Simulation summary

## a-Ta2O5, reaction Ta-O + HF → Ta-F + H-O of one molecule with one Ta-O bond, lowest found in a search over such bonds
r²SCAN+rVV10 results
remark: this method missed its lab check on reaction energies; a learned potential made the glass; the search is unsure in glasses with a metal; the attacked bond doesn't fully break
ΔEr with respect to the isolated gas molecule and the empty glass host (exothermic if < 0): -1.42 eV

## AlEt3 adsorbed on hydroxylated anatase TiO2(001), with 4.7 terminal OH per nm², coverage 0.78 per nm², intact
rev-vdW-DF2//r²SCAN+rVV10 results
remark: not checked against measurements; the real surface's reconstruction is left out; counts from the monomer, though the vapour can be largely dimers
E_ads (negative for stable adsorption): -1.22 eV

## orthorhombic Al6Re (Cmcm, #63), Vac(Re) center
r²SCAN + transition-state theory with r²SCAN vibrations results
remark: this method missed its lab check on diffusion in compounds; a lower path may exist; may not be converged with the cell's size
log₁₀ of the defect's own diffusivity parallel to b (cm²/s, not multiplied by defect concentration) at 300 °C: -37.2

## a-SiO2, reaction Si-O + CH3OH → Si-OCH3 + H-O of one molecule with one Si-O bond, at one 1.63 Å bond picked for a low transition state, with the attacked Si bonded to 4 O, and the leaving O to 2 Si at an angle of 125° to the bond
transition-state theory on r²SCAN+rVV10 results
remark: not checked against measurements; a learned potential made the glass; may be several orders of magnitude too high; no tunnelling or back reaction
intrinsic rate constant at 25 °C with the molecule in place at the bond (log10 of the value in s⁻¹): 6.6
log10(r/s⁻¹) for the per-bond rate r at 25 °C and an equilibrium gas pressure of 1 bar: 0.3

## Si22C22O33H66 model of organosilicate glass (SiCOH) with a methyl-to-silicon ratio of 1, one CH4 molecule, at one cell's bottleneck, centred 1.67 Å from the nearest atom of the undisturbed glass, closest contact H to H 2.10 Å
transition-state theory on r²SCAN+rVV10 results
remark: not checked against measurements; the glass is a bond-switching model; uncertain by an order of magnitude or more; a real film may be far more permeable
log₁₀ gas permeability in mol·m/(m²·s·Pa), that cell, dilute limit, 25 °C: -19.6
log₁₀ gas permeability in mol·m/(m²·s·Pa), that cell, dilute limit, 200 °C: -17.6
log₁₀ gas permeability in mol·m/(m²·s·Pa), that cell, dilute limit, 400 °C: -16.5

## Pt(111) slab, initially bare, with Br surface coverage of 15.0 atoms per square nanometre, 0.80 nm² cell
r²SCAN+rVV10 results
remark: a rebuilt layer, which a real surface needn't reach; r2SCAN+rVV10's magnetism here may be an artefact
back-bond scission count per cell: 18

## non-crystalline In-Ga oxide of metal composition In:Ga = 3:1, In atom (bonded to 5 O and 1 H; to 6 O without the defect; 1.94 Å from the defect) at an O vacancy holding one H (charge -1; as H on metal; the missing O was bonded to 1 In and 2 Ga; nearest metals Ga at 1.8 Å, In at 2.0 Å, Ga at 2.7 Å, Ga at 3.0 Å and Ga at 3.5 Å)
DFT-r2SCAN results
remark: such values missed their lab check, which had only other elements; a learned potential made the glass; it may ionize in a larger cell; metals trap two of the electrons, and in HSE06 such forms are almost never as stable as charge +1
¹¹⁵In quadrupole coupling C_Q (eQV_zz/h): -119 MHz
quadrupole asymmetry parameter η: 0.75

## AlN(10-10), with one F on each top Al and one H on each top N
r²SCAN ΔSCF on r²SCAN+rVV10 geometries results
remark: its lab check passed, but had no case like this
EB(N 1s) (interior site ~6 Å deep, E_vac = 0, calibrated to one experimental line): 403.44 eV

## cubic tantalum (Im-3m, #229), surface step with line direction [1-10] on the (110) plane, unreconstructed, one layer high, from the vicinal (5 5 -2) surface with terraces 8.2 Å wide, for the Ta atom with 7 neighbours within 3.41 Å
DFT-PBEsol results
outward displacement from the bulk position normal to the vicinal surface: -0.32 Å
average bond length change relative to bulk: -4.9 %
εd − EF (occupied states only): -1.44 eV

## reaction cyclo[CH2CH2CH2CH2CH]* → cyclo[CH2CH2CH2CHCH]* + H* on Al-terminated γ-TiAl(110)
optB88-vdW//rev-vdW-DF2 results
remark: not checked against measurements
reaction energy for separately adsorbed reactants and products: -0.11 eV

## aqueous conversion of [FeF3(H2O)3] (octahedral, sextet) to [FeF3(H2O)2] (trigonal bipyramidal, sextet), balanced by liquid water
r²SCAN-D4/SMD//B3LYP-D4 with no outer waters results
remark: not checked against measurements
standard Gibbs free energy change at 25 °C: 8.9 kJ mol⁻¹

## bare Cu(111) versus hydroxylated monoclinic ZrO2(-111), with 4.5 bridging OH per nm², initial uptake of trichloro(cyclopentadienyl)hafnium with no inhibitor, precursor at 10 Pa
transition-state theory on rev-vdW-DF2//r²SCAN+rVV10 (no better than guessing on published processes) results
remark: this method missed its lab check on sticking probabilities; first steps on ideal surfaces, not a film's selectivity; the limits are for a further step that takes 1 s or no time; this approach missed its lab check on selectivity; uptake on ZrO2 may be too high
lower estimate of log10 of the relative uptake rate, Cu(111) vs. ZrO2, at T = 150 °C: -9.6
lower estimate of log10 of the relative uptake rate, Cu(111) vs. ZrO2, at T = 250 °C: -11.2
lower estimate of log10 of the relative uptake rate, Cu(111) vs. ZrO2, at T = 350 °C: -12.2
upper limit of log10 of the uptake rate on Cu(111) over that on ZrO2 at 150 °C: -0.1
upper limit of log10 of the uptake rate on Cu(111) over that on ZrO2 at 250 °C: -0.6
upper limit of log10 of the uptake rate on Cu(111) over that on ZrO2 at 350 °C: -1.3